* monoclinic Tl3Tm2BiSe6 [C2/m]: r2SCAN+rVV10 energy separation ΔE to the next valence band 1.07 eV
* Mn3Cr2Sn(PO4)6 [P1]: r2SCAN+U d ln μ/d ln V of the magnetic moment μ 0.22, B 137 GPa